DFT results

Crystal & Space group & Method & Calculated band gap [eV] \\
\hline
InAl3Sb4 & P3m1 & hybrid DFT (HSE06) & 1.20 \\